First-principles data

compound; space group; system; method; remark; formation enthalpy [eV]
ScIn4AlN6; #5; neutral antisite scandium on the indium sublattice (site 4 of 4), 36-atom cell, from the pure elements; MACE-MPA-0 (machine-learned potential); -; -3.33
In7GaP6Sb2; Cm; neutral In vacancy (site 2 of 5), 32-atom cell, from the pure elements; DFT-PBEsol; -; 2.50
Pb6Cd2SeTe7; #6; neutral lead vacancy (site 1 of 6), 32-atom cell, from the pure elements; hybrid DFT (HSE06); doubtful: it includes the strain energy of another functional's geometry; 2.24
Ti2NbRu6Al3; #164; neutral antisite aluminum on the titanium sublattice, 36-atom cell, from the pure elements; MACE-MPA-0 (machine-learned potential); -; 0.51
Nb2WReSe8; #25; neutral antisite rhenium on the niobium sublattice (site 2 of 2), 24-atom cell, from the pure elements; DFT (r2SCAN); doubtful: it includes the strain energy of another functional's geometry; 1.07
Hf8C3N2; #12; neutral carbon vacancy (site 2 of 2), 26-atom cell, from the pure elements; DFT (r2SCAN); -; 3.47
In4Ga3AlSe8; #111; neutral selenium vacancy (next to 1 Al and 1 Ga), 32-atom cell, from the pure elements; DFT (LDA); doubtful: it includes the strain energy of another functional's geometry; 2.47
InGa4NAs4; #8; neutral gallium vacancy (site 3 of 4), 30-atom cell, from the pure elements; DFT-PBEsol; -; 2.95
NbPtGe; #187; neutral niobium vacancy, 36-atom cell, from the pure elements; MS0; doubtful: it includes the strain energy of another functional's geometry; 0.71
Si5Ge2Sn3; #44; neutral germanium vacancy (next to 4 Sn), 30-atom cell, from the pure elements; OFR2; doubtful: it includes the strain energy of another functional's geometry; 1.51
TaNi3; #194; neutral tantalum vacancy, 24-atom cell, Ni-rich; mBEEF; doubtful: it includes the strain energy of another functional's geometry; 1.52
K2AcLaS4; #10; neutral interstitial copper, 32-atom cell, from the pure elements; DFT (r2SCAN); -; 2.39